First-principles data

Crystal; Symmetry; System; Theory; Remark; Result; observed
tetragonal Gd2 Ni1 O4; I4/mmm; -; r2SCAN+U; -; atomic volume 12.3 Å3/atom; -
trigonal Fe9 Ge2 Zn1; P3̄m1; double counting: fixed, bands: pbesol, kelvin: 600; PBEsol+DMFT at 600 K with a fixed double counting; -; "minimum of the magnetic-ion character at the VBM and at the CBM (DMFT, 0 if gapless or if the gap is set by a wide band) 0.00 %; DMFT lasting moment m averaged over the Fe sites 1.53 Bohr magnetons"; -
rhombohedral Ag1 F6 Ta1; R3̄; (112̄6) surface; r2SCAN+rVV10; -; surface energy per unit area 0.28 J/m^2; -
CsBa2Al2F11; I4/mmm; -; G0W0@HSE06; -; "lowest direct HSE06+G0W0 bandgap 12.44 eV; G0W0 offset of the lowest direct gap above the band gap (HSE06 starting point) 0.11 eV"; -
cubic In1 Mo1 Zr2; Fm3̄m; -; r2SCAN; -; "modulus of rigidity (G) 37 GPa; elastic modulus (E) 101 GPa"; -
La2InGe2; P4/mbm; (210) surface; r2SCAN; -; surface energy per unit area 0.82 J/m^2; -
monoclinic Ag2 Ga1 In1 Se2 Te2; C2; -; HSE06; -; theoretical lowest direct bandgap 1.15 eV; -
ZnGaAlO4; Imma; -; r2SCAN+rVV10; -; atomic volume 9.8 Å3/atom; -
rhombohedral Ca1 Pb1 Te2; R3̄m; -; HSE06; -; theoretical lowest direct bandgap 2.03 eV; -
PbCu2SeS2; Cmc21; -; r2SCAN; -; atomic volume 22.2 Å3/atom; -
rhombohedral Ca1 Gd1 O2; R3̄m; -; r2SCAN; -; "modulus of rigidity (G) 82 GPa; elastic modulus (E) 205 GPa"; -
hexagonal K2 Na1 Sb1; P6₃/mmc; -; r2SCAN; -; theoretical lowest direct bandgap 0.87 eV; -
monoclinic B1 Se2; P2₁/c; -; HSE06; -; theoretical electronic band gap 2.61 eV; -
TiTaMo; C2/m; -; r2SCAN; -; formation enthalpy -0.13 eV/atom; -
monoclinic C2 N2 S2 Sr1; C2/c; -; r2SCAN+rVV10; -; bulk modulus 30 GPa; -
rhombohedral S1 Se1 Zn2; R3m; -; r2SCAN; -; magnetic moment per atom 0.00 Bohr magnetons per atom; -
cubic Hf1 Tc2 W1; Fm3̄m; (211) surface; r2SCAN; -; surface energy per unit area 3.20 J/m^2; -
monoclinic Cu1 Si1 Sr2; P2₁/m; -; r2SCAN; -; "modulus of rigidity (G) 19 GPa; elastic modulus (E) 48 GPa"; -
ZB InP; -; -; G0W0@r2SCAN; -; "lowest direct r2SCAN+G0W0 bandgap 1.39 eV; minimum direct gap minus fundamental gap from G0W0 on top of r2SCAN 0.00 eV"; band gap 1.42 eV
Tl4SeI2; Cmce; (112) surface; r2SCAN+rVV10; perhaps lowered by a distortion; surface energy per unit area 0.17 J/m^2; -
Ba(BrO3)2·H2O; C2/c; -; r2SCAN; -; "theoretical density 3.95 g/cm^3; energy above the convex hull of competing phases 98 meV per atom; E_coh 3.26 eV/atom"; density 3.95 g/cm³
tetragonal Ir2 La1 Ti2; I4/mmm; (103) surface; r2SCAN; -; vacuum work function 3.33 eV; -
rhombohedral O6 V1 Y3; R3̄; -; r2SCAN; -; atomic volume 13.6 Å3/atom; -
La3Sb2S; P-3m1; (10-13) surface; r2SCAN; -; surface energy per unit area 0.66 J/m^2; -